Crystal; System; Method; Remark; Thermodynamic transition level ε(+1/0) relative to the valence band maximum of amorphous InGa₃Zn₂O₈ [eV]; Thermodynamic transition level ε(0/-1) relative to the valence band maximum of amorphous InGa₃Zn₂O₈ [eV]
oxygen vacancy with incorporated nitrogen near the interface between amorphous Al₂O₃ and the amorphous InGa₃Zn₂O₈ beneath it; 1.2 Å into the amorphous Al2O3 from interface 1; HSE06 hybrid DFT; "one site in one model; the glass itself may hold the carrier; this method missed its lab check"; 1.95; 1.99